HfRh4In2Si in P4/mmm, -1% biaxial strain in the (001) plane by r2SCAN → volume 16 Å^3/atom